Calculated properties

crystal & system & functional & remark & segregation energy from a substitutional site in bulk Rh (negative if bound) (most stable site) [eV] \\
\hline
Ti at the fcc Rh Σ9 (221)[1-10] symmetric tilt GB & one impurity atom per 0.87 nm² & DFT (r2SCAN) & this method missed its lab check & -0.18 \\